Simulation summary

Ba2InGaO4F2 [I4/mmm, tetragonal]; DFT-PBE; volume 15 Å^3/atom
GaAl6PAs6 [Imm2, orthorhombic]; PET-OMat-S+D3(BJ) (machine-learned potential); volume 22 Å^3/atom
MgSrO4 [I422]; DFT-PBE; volume 12 Å^3/atom
SrAl2TiO6 [P4/mmm, tetragonal]; SCAN; volume 10 Å^3/atom